| Compound | Space group | Functional | Highest phonon frequency [cm-1] | Highest longitudinal phonon frequency at gamma [cm-1] | Mean phonon frequency [cm-1] | Debye temperature of the mean phonon frequency [K] | Widest phonon gap [cm-1] | Zero point energy [meV/atom] |
|---|---|---|---|---|---|---|---|---|
| Ba3Al2P4 | C2/c | r²SCAN+rVV10 | 416 | 416 | 196 | 376 | 15 | 36.5 |
| Ga2O(PO4) | P-1 | DFT (r2SCAN) | 1207 | 1207 | 461 | 884 | 141 | 85.7 |